Calculated properties

| formula | system | theory | remark | result |
|---|---|---|---|---|
| ZB AlN containing 12.5% lithium and 12.5% phosphorus (cation basis) | stress-free, one quasi-random Al36Li6P6N48 cell | GGA-PBEsol | not checked against measurements | lattice constant a 4.349 Å |
| amorphous form of Ga2O3 | Ga atom (bonded to 5 O; to 4 O without the defect; 2.31 Å from the defect) at interstitial H (charge +1; as a hydroxyl; nearest metals Ga at 2.3 Å, Ga at 2.6 Å, Ga at 2.7 Å, Ga at 2.7 Å and Ga at 2.9 Å) | HSE06 on r²SCAN geometries | such values missed their lab check; a learned potential made the glass; the sign means little, as η is near 1 | quadrupole coupling C_Q of ⁷¹Ga 17.4 MHz |